cubic InB3P4 in P-43m, +2.4% strain applied along the [111] axis by CHGNet 0.3.0+D3(BJ) (machine-learned potential) -> volume per atom 14.1 Å³ per atom
Ge3N2 in R-3m by PBE -> N(E) within ~0.2 eV of EF 0.299 states/eV per atom
tetragonal GeZnO2 in P4/nmm by PBEsol -> formation enthalpy -1.10 eV per atom
monoclinic Ge2Sb2SeTe4 in Cm, -0.8% (001) biaxial strain by PBEsol -> unit-cell edge length a 13.04 Å, unit-cell parameter b 5.890 Å, length of lattice vector c 9.350 Å, mass density 6.323 g/cc, nearest-neighbor distance averaged over all atoms 2.790 Å, shortest center-to-vertex distance in the Sb coordination polyhedron 2.900 Å